Simulation summary

## MgSc2SiO6 [R-3]
PBEsol results
Hill shear modulus: 92.84 GPa
Young's modulus (Voigt–Reuss–Hill average): 231.2 GPa
elastic constant C11: 334.4 GPa
elastic constant C12: 129.2 GPa
elastic constant C13: 53.11 GPa

## hexagonal BiLi₂PSr₂ [P-6m2]
PET-OMat-S (machine-learned potential) results
Hill shear modulus: 26.65 GPa
Young's modulus (Voigt–Reuss–Hill average): 63.73 GPa
elastic constant C11: 77.32 GPa
elastic constant C12: 19.29 GPa
elastic constant C13: 18.96 GPa
elastic constant C33: 50.93 GPa

## monoclinic AuCs₂H₆Sc [Cm]
PET-OMat-S (machine-learned potential) results
Hill shear modulus: 5.39 GPa
Young's modulus (Voigt–Reuss–Hill average): 14.10 GPa
Poisson's ratio (Hill): 0.308
isotropic aggregate V_P: 2.284 km/s
isotropic aggregate V_S: 1.203 km/s
Debye temperature from elastic wave velocities: 141.0 K

## trigonal Cd₆SSe₄Te [P3m1]
PBEsol results
Hill shear modulus: 14.34 GPa
Young's modulus (Voigt–Reuss–Hill average): 39.30 GPa
elastic constant C11: 70.39 GPa
elastic constant C12: 43.44 GPa
elastic constant C13: 36.73 GPa
elastic constant C33: 80.37 GPa

## cubic La₃P₄Sn [Pm-3m]
PBEsol results
Hill shear modulus: 35.66 GPa
Young's modulus (Voigt–Reuss–Hill average): 92.15 GPa
highest Γ-point phonon frequency of the simulation cell: 232.6 1/cm
Poisson's ratio (Hill): 0.292
isotropic aggregate V_P: 4.791 km/s
isotropic aggregate V_S: 2.596 km/s

## hexagonal BaSb [P-6m2]
PET-OMAD-S (machine-learned potential) results
Hill shear modulus: 13.69 GPa
Young's modulus (Voigt–Reuss–Hill average): 35.42 GPa
elastic constant C11: 47.29 GPa
elastic constant C12: 28.35 GPa
elastic constant C13: 14.58 GPa
elastic constant C33: 48.90 GPa

## cubic NiRuTaZn [F-43m]
SevenNet-l3i5 (machine-learned potential) results
Hill shear modulus: 29.70 GPa
Young's modulus (Voigt–Reuss–Hill average): 85.06 GPa
elastic constant C11: 219.4 GPa
elastic constant C12: 203.9 GPa
elastic constant C44: 66.34 GPa
Poisson's ratio (Hill): 0.432

## tetragonal Ni₂Si₂Ta [I4/mmm]
PET-OMat-S (machine-learned potential) results
Hill shear modulus: 68.35 GPa
Young's modulus (Voigt–Reuss–Hill average): 183.9 GPa
elastic constant C11: 248.8 GPa
elastic constant C12: 171.0 GPa
elastic constant C13: 168.7 GPa
elastic constant C33: 272.5 GPa

## orthorhombic Al₃PtRu₂ [Cmmm]
PET-OMAD-S (machine-learned potential) results
Hill shear modulus: 106.9 GPa
Young's modulus (Voigt–Reuss–Hill average): 272.4 GPa
Poisson's ratio (Hill): 0.274
isotropic aggregate V_P: 5.887 km/s
isotropic aggregate V_S: 3.286 km/s
Debye temperature from elastic wave velocities: 459.0 K

## rhombohedral B₂KNbO₆ [R-3]
SevenNet-l3i5 (machine-learned potential) results
Hill shear modulus: 29.75 GPa
Young's modulus (Voigt–Reuss–Hill average): 73.10 GPa
elastic constant C11: 164.1 GPa
elastic constant C12: 12.54 GPa
elastic constant C13: 23.61 GPa
elastic constant C33: 38.53 GPa

## orthorhombic Ag₂S₂SiTe [Imm2]
PET-OMat-S (machine-learned potential) results
Hill shear modulus: 14.44 GPa
Young's modulus (Voigt–Reuss–Hill average): 39.36 GPa
Poisson's ratio (Hill): 0.363
isotropic aggregate V_P: 3.732 km/s
isotropic aggregate V_S: 1.729 km/s
Debye temperature from elastic wave velocities: 198.4 K

## orthorhombic CuLiMg₂O₈V₂ [Amm2]
PBEsol results
Hill shear modulus: 53.75 GPa
Young's modulus (Voigt–Reuss–Hill average): 139.6 GPa
highest Γ-point phonon frequency of the simulation cell: 880.0 1/cm
enthalpy of mixing ΔH_mix from the Cmcm end members MgCuVO₄ and MgLiVO₄: 0.665 meV/atom
Poisson's ratio (Hill): 0.298
isotropic aggregate V_P: 6.983 km/s